DFT results

## C₃Ge₂Si in Imm2
DFT (PBEsol) results
bulk modulus: 181 GPa

## BeAg2SnTe4 in I-42m, +2.25% shear strain between [100] and [001]
DFT (r2SCAN) results
density of states within about 0.2 eV of the Fermi level: 0.096 states/eV per atom
energy relative to the unstrained cell: 1.057 meV/atom
shear stress: 0.501 GPa

## CaYC₄ in Cmmm, +3% strain applied along the [001] axis
HISS results
remark: without LO-TO splitting
highest zone-center phonon: 1935 cm⁻¹

## NbVW2 in F-43m
hybrid DFT (HSE06) results
bulk modulus: 260 GPa

## Y4BiP2Se in P2/m
DFT (r2SCAN) results
density: 5.807 g/cm³
mean distance to the nearest neighbour: 2.877 Å
lattice constant a: 7.142 Å
lattice constant b: 4.122 Å
lattice constant c: 7.253 Å
β of the conventional cell: 109.1 °

## In₄PSb₃ in R3m
DFT (r2SCAN) results
lowest optical phonon at the zone centre (negative if imaginary): 29.99 cm⁻¹

## CaAlSiN₃ in P2₁
r2SCAN+rVV10 results
computed smallest direct gap: 3.822 eV
experiment: CaAlSiN3 (Cmc21): optical gap = 5.3 eV (powder, absorption edge, approximate, diffuse reflection)

## Zr2NbC2N in P-3m1
DFT (PBEsol) results
lowest optical phonon at the zone centre (negative if imaginary): 144.8 cm⁻¹
resistivity from phonons at 300 K (in the basal plane): 17.67 μΩ cm
resistivity from phonons at 300 K (along c): 29.18 μΩ cm
electron-phonon coupling constant λ: 0.499
electrons' mean free path at 300 K: 6.903 nm

## KBeSb in P6₃/mmc
DFT (PBEsol) results
elastic Debye temperature: 294.9 K

## Pt4AgTiCu4 in Pmmm, at 5 GPa
DFT (r2SCAN) results
volume: 13.7 Å³ per atom

## TiVSi₂ in Pmc2₁
vdW-DF3-opt1 results
density of states within about 0.2 eV of the Fermi level: 0.693 states/eV per atom

## Ag₃BiSe₄ in C2/m
rev-vdW-DF2 results
remark: doubtful: it includes the strain energy of another functional's geometry
formation energy: -0.13 eV per atom